harmonic transition-state theory on RPBE//rev-vdW-DF2 run on AlClF* dissociation to AlCl* + F* on the IrAl(110) surface exposing both Al and Ir finished: lg(k_fwd/s⁻¹) at 200 °C = 1.7, lg(k_fwd/s⁻¹) at 300 °C = 3.7, lg(k_fwd/s⁻¹) at 400 °C = 5.1, base-10 logarithm of the per-site reverse rate constant in s⁻¹ at 300 °C and unit coverages = 9.2
harmonic transition-state theory on RPBE//rev-vdW-DF2 run on reaction Ni(cyclo[C(CHCH3)CHCHCHCH])(EtCp)* → Ni(EtCp)* + cyclo[C(CHCH3)CHCHCHCH]* on Ni(111) finished: lg(k_fwd/s⁻¹) at 200 °C = 11.9, lg(k_fwd/s⁻¹) at 300 °C = 12.1, lg(k_fwd/s⁻¹) at 400 °C = 12.3, base-10 logarithm of the per-site reverse rate constant in s⁻¹ at 300 °C and unit coverages = 0.8
harmonic transition-state theory on r²SCAN+rVV10//rev-vdW-DF2 run on TiF4* dissociation to TiF3* + F* on the TiN(100) surface exposing both N and Ti (remark: the same calculation in rev-vdW-DF2 missed its lab check on barriers) finished: lg(k_fwd/s⁻¹) at 200 °C = -9.3, lg(k_fwd/s⁻¹) at 300 °C = -5.3, lg(k_fwd/s⁻¹) at 400 °C = -2.5, base-10 logarithm of the per-site reverse rate constant in s⁻¹ at 300 °C and unit coverages = 5.4, log₁₀ of the surface reaction probability per collision from the gas phase at 300 °C = 0.0
harmonic transition-state theory on optB88-vdW//rev-vdW-DF2 run on the reaction Si2H6* + F* → SiH3SiH2* + HF* on Si-terminated tetragonal WSi2(112) (remark: the same calculation in rev-vdW-DF2 missed its lab check on barriers) finished: log10(kf/s⁻¹) at 200 °C, per site at unit coverages = -8.6, log10(kf/s⁻¹) at 300 °C, per site at unit coverages = -5.0, log10(kf/s⁻¹) at 400 °C, per site at unit coverages = -2.5, base-10 logarithm of the per-site reverse rate constant in s⁻¹ at 300 °C and unit coverages = 2.7
harmonic transition-state theory on optB88-vdW//rev-vdW-DF2 run on the reaction WBr4* → WBr3* + Br* on W(110) (remark: the same calculation in rev-vdW-DF2 missed its lab check on barriers; the barrier may be too low, as DFT didn't follow the whole path; a reactant or product has no intact minimum) finished: lg(k_fwd/s⁻¹) at 200 °C = 11.0, lg(k_fwd/s⁻¹) at 300 °C = 11.2, lg(k_fwd/s⁻¹) at 400 °C = 11.4
harmonic transition-state theory on r²SCAN+rVV10//rev-vdW-DF2 run on surface reaction CH3NCH2_ads → CH3N_ads + CH2_ads at the Ni/Si-terminated (111) surface of NiSi (remark: the same calculation in rev-vdW-DF2 missed its lab check on barriers) finished: lg(k_fwd/s⁻¹) at 200 °C = 2.4, lg(k_fwd/s⁻¹) at 300 °C = 4.5, lg(k_fwd/s⁻¹) at 400 °C = 6.0, base-10 logarithm of the per-site reverse rate constant in s⁻¹ at 300 °C and unit coverages = 0.2, log₁₀ of the surface reaction probability per collision from the gas phase at 300 °C = 0.0
harmonic transition-state theory on r²SCAN+rVV10//rev-vdW-DF2 run on *MoO2Br → *MoO2 + *Br on Mo3Si(110) (Si-terminated) (remark: the same calculation in rev-vdW-DF2 missed its lab check on barriers) finished: lg(k_fwd/s⁻¹) at 200 °C = 3.9, lg(k_fwd/s⁻¹) at 300 °C = 5.5, lg(k_fwd/s⁻¹) at 400 °C = 6.7, base-10 logarithm of the per-site reverse rate constant in s⁻¹ at 300 °C and unit coverages = 4.9
harmonic transition-state theory on r²SCAN+rVV10//rev-vdW-DF2 run on NH2NH* dissociation into NH2* and NH* on Rh(111) (remark: the same calculation in rev-vdW-DF2 missed its lab check on barriers; the slab's lower magnetic state isn't used) finished: lg(k_fwd/s⁻¹) at 200 °C = 6.1, lg(k_fwd/s⁻¹) at 300 °C = 7.4, lg(k_fwd/s⁻¹) at 400 °C = 8.4, base-10 logarithm of the per-site reverse rate constant in s⁻¹ at 300 °C and unit coverages = -4.7